DFT results

compound  symmetry  functional  ρ [g/cc]  average nearest-neighbour interatomic distance [Å]  a-axis length [Å]  cell parameter along the b axis [Å]  c [Å]  average distance from Zr to its 6 nearest neighbors [Å]
Zr<sub>3</sub>SnSe<sub>6</sub>Te<sub>2</sub>  P1  rev-vdW-DF2  5.577  2.710  6.684  7.732  7.829  2.762